DFT results

formula & space group & system & functional & result \\
\hline
rhombohedral LaAlO3 & R-3c & interstitial H next to interstitial H & DFT (r2SCAN) & metastable (2+/+) double donor level above the valence band 3.82 eV; metastable (+/0) donor level above the valence band 1.21 eV \\
monoclinic zirconium(IV) oxide & - & Ca_Zr-N_O associate & DFT (r2SCAN) & metastable (4+/3+) transition level above the valence band -0.51 eV; metastable (2-/3-) triple acceptor level above the valence band 1.62 eV \\